r2SCAN run on initially bare monoclinic HfO2(-111), then modified (added HF: 0.8 per nm²), recoil ejection of Hf from the surface, kick along the outward normal to the Hf atom, which has 6 Hf-O and 1 Hf-F bonds to the surface and lies 1.71 Å below the highest atom, 1.31 nm² cell at 0 K finished: mean hafnium-oxygen bond length to the surface before the kick = 2.17 Å, pre-recoil Hf–F bond distance between the kicked species and the surface = 2.15 Å, net Bader charge of the kicked hafnium atom prior to recoil = 2.69 e, mean Bader charge ⟨q_F⟩ of its bonding partners before the recoil = -0.76 e, mean Bader charge ⟨q_O⟩ of its bonding partners before the recoil = -1.30 e